DFT results

According to RPBE, a Si dangling bond (backed by two Si and one O) near the interface of HfSiO4 on Si(001) (0.6 Å into the Si from interface 2, the lower (001) face of Si against HfSiO4, total charge 0, reaction: Si• + HF → Si-F + H) (remark: one path at one site in one model; the released atom ends up bonded, not free; not checked against measurements) has a reaction energy ΔE_r (E_FS − E_IS) of -0.54 eV.

At the hybrid DFT (HSE06) level, an As DB with one Al, one Ga and one In back bond near the Al2O3/As-terminated In0.5Ga0.5As(001) interface (1.0 Å into the In0.5Ga0.5As from interface 2, the lower As-terminated (001) face of In0.5Ga0.5As against Al2O3, total charge 0, reaction: As-H + H2O → As-OH + H2) (remark: one path at one site in one model; an end point may not be fully relaxed; the path dips below its start; not checked against measurements) shows a reaction energy ΔE_r (E_FS − E_IS) of 1.16 eV.

At the RPBE level, a near-interface Ga dangling bond with three As back-bonds at HfO2/GaAs(110) (1.0 Å into the GaAs from interface 2, the lower (110) face of GaAs against HfO2, total charge 0, reaction: Ga• + HF → Ga-F + H) (remark: one path at one site in one model; the released atom ends up bonded, not free; not checked against measurements) shows a reaction energy ΔE_r (E_FS − E_IS) of -0.57 eV.

At the RPBE level, an O_3≡Si• defect near the interface of SiO2 on the polar faces of 4H-SiC (4.6 Å into the amorphous SiO2 from interface 1, the Si face, (0001), of 4H-SiC against SiO2, total charge 0, reaction: Si• + HF → Si-F + H) (remark: one path at one site in one model; the released atom ends up bonded, not free; an end point may not be fully relaxed; the reactants have a lower arrangement; not checked against measurements) shows a reaction energy ΔE_r (E_FS − E_IS) of -2.63 eV.

At the RPBE level, a regular Si-Si bond site in the near-interface region of SiO2 on (001)-oriented Si0.75Ge0.25 pseudomorphically strained to Si (1.6 Å into the Si0.75Ge0.25 from interface 1, total charge 0, reaction: Si-Si + HCl → Si-Cl + H-Si) (remark: one path at one site in one model; not checked against measurements) shows a reaction energy ΔE_r (E_FS − E_IS) of 0.59 eV.

According to hybrid DFT (HSE06), an N vacancy near the interface of Si3N4 on Si(001) (2.1 Å into the amorphous Si3N4 from interface 1, total charge +2, reaction: H in the N vacancy → the vacancy + H on a nearby anion) (remark: one path at one site in one model; the products have a lower arrangement; not checked against measurements) has a reaction energy ΔE_r (E_FS − E_IS) of 0.88 eV.

According to HISS, regular In-O bonding site near the all-amorphous interface of Al2O3 on InGaZnO4 (2.0 Å into the amorphous InGaZnO4 from interface 1, total charge 0, reaction: In-O + NH3 → In-NH2 + H-O) (remark: one path at one site in one model; the bonds that change differ from those named; an end point may not be fully relaxed; the path dips below its end; not checked against measurements) has a reaction energy ΔE_r (E_FS − E_IS) of 0.41 eV.

At the DFT (r2SCAN) level, a regular silicon-silicon bond close to the Si(001)/nitrided SiO2 interface (1.2 Å into the Si from interface 1, total charge 0, reaction: Si-Si + HCl → Si-Cl + H-Si) (remark: one path at one site in one model; not checked against measurements) shows a reaction energy ΔE_r (E_FS − E_IS) of 0.00 eV.

At the LC-ωPBE level, a near-interface Ga dangling bond with three N back-bonds at Si3N4 on both polar faces of Al0.25Ga0.75N (0.6 Å into the Al0.25Ga0.75N from interface 1, the metal face, (0001), of Al0.25Ga0.75N against Si3N4, total charge 0, reaction: among the atoms of Ga• + HF, a step that breaks Al-H and N-H and forms H-H) (remark: one path at one site in one model; a carrier stays in the bands, so the reacting atoms have another charge; not checked against measurements) shows a reaction energy ΔE_r (E_FS − E_IS) of 0.91 eV.

According to hybrid DFT (HSE06), regular Zn-O bonding site near the all-amorphous interface of Al2O3 on InGaZn4O7 (0.1 Å into the amorphous InGaZn4O7 from interface 2, total charge 0, reaction: Zn-O + H2O → Zn-OH + H-O) (remark: one path at one site in one model; the bonds that change differ from those named; an end point may not be fully relaxed; the path dips below its end; not checked against measurements) has a reaction energy ΔE_r (E_FS − E_IS) of 0.45 eV.

According to hybrid DFT (HSE06), a near-interface Ga dangling bond with three N back-bonds at Si3N4/GaN(1-100) (0.7 Å into the GaN from interface 1, total charge 0, reaction: Ga• + H2 → Ga-H + H) (remark: one path at one site in one model; the end was held apart, and is no minimum; not checked against measurements) has a reaction energy ΔE_r (E_FS − E_IS) of 1.14 eV.

According to RPBE, an O vacancy near the interface of amorphous HfO2 on amorphous InGaZnO4 (6.7 Å into the amorphous InGaZnO4 from interface 2, total charge 0, reaction: the O vacancy + H2 → 2 H on its cations) (remark: one path at one site in one model; may include a change elsewhere in the stack; the reactants have a lower arrangement; the products have a lower arrangement; not checked against measurements) has a reaction energy ΔE_r (E_FS − E_IS) of -0.26 eV.